revTPSS run on Mo2VN3 (R32, rhombohedral) finished: enthalpy of formation = -0.66 eV/atom
HSE run on TiTaHfRu3 (P3m1), on the lattice of TiTaNbRu3 finished: electronic density of states near the Fermi level (within about 0.2 eV) = 0.313 states/eV per atom
r²SCAN run on InAl5As3P3 (P3m1), -3% biaxial strain in the (0001) plane finished: strain energy = 23.30 meV/atom, average in-plane stress (tensile positive) = -5.752 GPa
GGA-PBEsol run on Tl2CsI3 (P-3m1, trigonal), in the unit cell of CsK2I3 finished: lowest Γ-point phonon frequency excluding acoustic modes (imaginary reported as negative) = 26.49 1/cm
r²SCAN run on Sr3SeTe2 (P-3m1, trigonal) finished: density = 4.670 g/cc, mean NN distance = 3.262 Å, unit-cell edge length a = 4.638 Å, lattice constant c = 11.39 Å, Sr-site bond length averaged over the 6 nearest neighbours = 3.284 Å
SCAN+rVV10 run on SnCl3 (R-3) finished: theoretical minimum direct band gap = 3.010 eV
GGA-PBEsol run on TlKRb2I4 (P2/m, monoclinic), +2.4% [100] uniaxial strain, lateral dimensions fixed (remark: without LO-TO splitting) finished: highest optical phonon frequency at Γ = 106 1/cm
GGA-PBEsol run on InZr4SiN2 (P-6m2, hexagonal) finished: enthalpy of formation = -1.25 eV/atom
AM05+SOC run on SrVF6 (R-3m) finished: magnetic moment per atom = 0.12 μ_B/atom
OFR2 run on Ir3W (Pm-3m, cubic) finished: electronic density of states near the Fermi level (within about 0.2 eV) = 0.696 states/eV per atom, mean carrier speed at the Fermi energy = 4.587 10⁵ m/s
r2SCAN+D3(BJ)-ATM run on Cs2SiS3 (C2/m, monoclinic) finished: one-third of the trace of the high-frequency dielectric tensor = 3.271, direction-averaged n(0) = 1.808
LDA run on GaCdAsS (R3m, rhombohedral) finished: incompressibility = 72 GPa